DFT results

HfZr3Pt4Pd8 [I4/mmm] by HSE06 => formation energy per atom -1.09 eV/atom
chalcopyrite BeCN2 [I-42d] by HSE06 => stiffness matrix element C33 616.3 GPa, stiffness matrix element C44 413.8 GPa, Voigt-Reuss-Hill Poisson ratio ν_VRH 0.149, polycrystalline P-wave velocity 15.11 km/s, transverse acoustic velocity vT in polycrystalline form 9.708 km/s, θD from the mean sound velocity 1744 K
Co3Ni [P6_3/mmc, hexagonal], under 8 GPa by MS0 => net spin moment 1.43 μB per atom
ordered Pb2Cu2Te0.5S0.5Se2 [P-1, triclinic], lattice fixed to that of Ba4Cu4TeSSe4 by HSE06 => calculated Eg (direct) 0.551 eV
tetragonal CaTiO3, under uniaxial strain of +0.8% in the [100] direction by HSE06 => calculated bandgap 3.78 eV; vs experimental value: unstrained CaTiO3 (perovskite, Pnma): band gap = 3.5 eV (approximate)
BaAgLiSe2 [Cmme, orthorhombic] by SevenNet-l3i5+D3(BJ) (machine-learned potential) => formation energy per atom -1.16 eV/atom
W2CoPtSi2 [R-3m, rhombohedral] by r2SCAN => formation energy per atom 0.33 eV/atom
Ta5Mn [Cmmm, orthorhombic], (001)-plane biaxial strain: -1.5% by SCAN+rVV10 => density of states within about 0.2 eV of the Fermi energy 0.959 states/eV per atom
ordered VMn2Ge0.5Si0.5 [P4/mmm, tetragonal], P4/mmm-ordered, unlike-pair fraction 33% by MACE-MPA-0 (machine-learned potential) => V/N 11.8 Å^3/atom
Cr2TaZrC4 [P2/m, monoclinic] by r2SCAN (remark: not the ground state) => polycrystalline P-wave velocity 7.679 km/s, transverse acoustic velocity vT in polycrystalline form 4.670 km/s, θD from the mean sound velocity 700.2 K
Au9Li [Pmmm, orthorhombic] by PET-MAD-S 1.6 (machine-learned potential) => lowest zone-centre optic mode frequency (negative when imaginary) 20.10 1/cm
Pd5Bi [Cmme, orthorhombic], under uniaxial strain of +1.5% in the [100] direction by PBEsol => calculated bandgap 0.00 eV
Na2ScBiSe2S2 [P2/m, monoclinic], (001)-plane biaxial strain: +1% by LAK => optical absorption threshold at 10 per micron 2.822 eV, 589 nm reflectivity 24.88 %, n(589 nm) 2.990, Im(ñ) at 589 nm 0.000, n(193 nm) 0.925, Im(ñ) at 193 nm 1.934
Sr2RuAlO6 [Fm-3m, cubic] by MS2 (remark: not the ground state) => net spin moment 0.30 μB per atom
C10H8BrP3O2 [P2_1/m, monoclinic] by r2SCAN+D3(BJ) => V/N 13.5 Å^3/atom
Ge3TeSeS4, sheet by PBEsol (remark: doubtful) => ionization potential (IP) 5.59 eV